## Mn2MoSi [Fm-3m]
r2SCAN results
V/N: 11.8 Å³ per atom

## LiSiBO4 [Pc]
r2SCAN results
calculated minimum direct energy gap: 7.41 eV